First-principles data

Compound & Symmetry & System & Functional & Remark & Result \\
\hline
Mg3ScY2 & P4/mmm & - & DFT (LDA) & - & electronic density of states near the Fermi level (within about 0.2 eV) 1.327 states/eV per atom \\
Al3PtRhRu & Amm2 & v_Al[0] center (next to 6 Al, 2 Pt, 2 Rh and 4 Ru), 24-atom host supercell & hybrid DFT (HSE06) & - & electronic density of states near the Fermi level (within about 0.4 eV) 0.167 states/eV per atom \\
MgPb3S4 & R-3m & - & DFT-PBEsol & doubtful: the gap is so narrow that the bands may be inverted & hole effective mass (harmonic mean over directions) 0.179 m₀ \\
Ta5Nb3Mn4In4 & I4mm & - & MACE-MPA-0 (machine-learned potential) & - & VRH shear modulus G 35.27 GPa; modulus of elasticity (Hill average) 96.50 GPa; highest Gamma-point phonon wavenumber of the calculated cell 231.5 1/cm; mixing enthalpy with respect to P4/mmm Nb2MnIn and P4/mmm Ta2MnIn -0.171 meV/atom; VRH Poisson's ratio 0.368; polycrystalline longitudinal sound velocity 3.859 km s⁻¹ \\
Ti5Mn4Co & P4/mmm & (110) surface, 8.3 Å film & DFT (r2SCAN) & doubtful & magnetization M 0.67 μB per atom \\
Al3Ga2O8 & C2/m & (100) face, 4.5 Å thick film & HISS & - & work function Φ 7.48 eV \\
B4Co9P2Pd & C2/m & dopants far apart & hybrid DFT (HSE06) & - & electronic density of states near the Fermi level (within about 0.4 eV) 0.189 states/eV per atom; spin polarization near the Fermi level 18.75 %; total magnetization of the cell 22 Bohr magnetons; largest local spin magnetic moment μ_spin 1.406 Bohr magnetons \\
ordered Ga0.6Al0.4P0.8Sb0.2 & Imm2 & (010) face, 7.9 Å thick film & HISS & - & electron affinity (EA) 4.00 eV \\
ordered Cd0.75Zn0.25Se0.5Te0.5 & Pmm2 & - & hybrid DFT (HSE06) & - & unit cell dimension a 4.396 Å; length of lattice vector b 4.423 Å; cell parameter along the c axis 12.54 Å \\
Ga2Te5 (digallium pentatelluride) & I4/m & W_Te center (4-fold site), 1 in every 20 substituted & DFT-PBEsol & - & substitutional energy 3.54 eV \\
InMgPt & F-43m & (110) face, 6.7 Å thick film & DFT (r2SCAN) & - & work function Φ 3.95 eV \\
BaHg2 & Imma & v_Ba[0] center, Ba-rich limit, 24-atom supercell & PET-OMat-S (machine-learned potential) & - & energy of formation 1.84 eV \\
LuF3 & Pm-3m & neutral H interstitial, 32-atom cell & DFT (r2SCAN) & - & maximum host-atom displacement 0.005 Å \\
AuF12Sb2 & P-1 & - & SCAN+rVV10 & - & electronic density of states near the Fermi level (within about 0.4 eV) 0.181 states/eV per atom \\
CoNi2Pt2 & I4mm & Co_Ni[0] center (next to 4 Co, 4 Ni and 4 Pt), 25-atom supercell, elemental reference states & MACE-MPA-0 (machine-learned potential) & - & energy of formation -0.08 eV \\
H5NiSr2 & I4mm & Sr_i[0] center, 32-atom host supercell & PBEsol+DMFT & - & maximum PM-phase persistent d-shell moment 0.275 Bohr magnetons; largest instantaneous d-shell magnetic moment 0.951 Bohr magnetons \\
D019 Fe3Sn & P63/mmc & Mg substituting for Sn, 1 in 6 & hybrid DFT (HSE06) & - & electronic density of states near the Fermi level (within about 0.4 eV) 0.306 states/eV per atom; spin polarization near the Fermi level -29.06 %; largest local spin magnetic moment μ_spin 3.154 Bohr magnetons \\
AgIIn2Te3 & Cm & (010) face, 11.1 Å thick film & DFT-PBEsol & - & calculated minimum direct band gap 0.738 eV \\
Co3FeSc2 & R-3m & Hf_Sc center, 1 in every 8 substituted & r²SCAN+rVV10 & - & substitutional energy 0.02 eV \\
Pd8AuIn2 & C2/m & - & r²SCAN-L & - & electronic density of states near the Fermi level (within about 0.4 eV) 0.608 states/eV per atom \\
HfSi2 (hafnium disilicide) & C2/c & Pd_Si center (next to 4 Hf and 4 Si), 1 in every 20 substituted & PET-OMat-S (machine-learned potential) & - & substitutional energy -0.29 eV \\
B6HfSc2 & P6/mmm & Hf_Sc[0] center, 27-atom host supercell & DFT (r2SCAN) & - & electronic density of states near the Fermi level (within about 0.4 eV) 0.215 states/eV per atom \\
O8PbSiSn5 & P1 & small pair separation & LC-ωPBE & doubtful: it includes the strain energy of another functional's geometry & binding energy Eb of the defect pair (negative for attraction) -0.491 eV \\
Y3Pd2Al & P4/mmm & - & SevenNet-l3i5 (machine-learned potential) & without LO-TO splitting & highest-frequency Γ mode without LO–TO splitting 238 1/cm \\
BiSc2Se & R3m & - & DFT (r2SCAN) & - & electronic density of states near the Fermi level (within about 0.4 eV) 0.549 states/eV per atom \\
LaScSe4Tl2 & P2/m & v_Sc[0] center, 32-atom supercell, elemental reference states & DFT (LDA) & doubtful: it includes the strain energy of another functional's geometry & energy of formation 6.32 eV \\
BiGaO3 & Pcca & As substituting for Ga, 12.5% As & PBEsol0 & - & calculated max. energy gap near EF 2.774 eV; calculated E_LUMO − E_HOMO 2.774 eV \\
BaO8V3 & P21/m & K_Ba center, 1 in every 4 substituted & hybrid DFT (HSE06) & - & calculated max. energy gap near EF 1.003 eV; calculated E_LUMO − E_HOMO 0.808 eV; total magnetization of the cell 3 Bohr magnetons; largest local spin magnetic moment μ_spin 0.742 Bohr magnetons \\
LaPo4Y3 & Pm-3m & - & DFT (r2SCAN) & doubtful: the cell and its end members may not have kept one structure & mixing enthalpy with respect to Fm-3m LaPo and Fm-3m YPo 22.38 meV/atom \\
CCo2FeSc & P4/mmm & - & DFT-PBEsol & - & bulk modulus K 235 GPa \\
ZnIn2S4 (zinc thioindate) & - & Hg_In center (4-fold site) in a sheet, 1 in every 8 substituted & hybrid DFT (HSE06) & doubtful: a missing or small moment may come from starting with too little spin, or none & calculated max. energy gap near EF 1.712 eV; total magnetization of the cell 0.000 Bohr magnetons; largest local spin magnetic moment μ_spin 0.000 Bohr magnetons \\
As2Mg2Pd3 & C2/m & (010) face, 9.2 Å thick film & DFT (r2SCAN) & - & work function Φ 4.39 eV \\